Calculated properties

kotulskite (palladium monotelluride) [P6$_{3}$/mmc, #194], [1$\bar{1}$00], [0001] shear strain component = +2.25% by TASK → average DOS within approximately ±0.2 eV of the Fermi level 0.482 states/eV per atom, average electron speed at the Fermi level 6.127 10⁵ m/s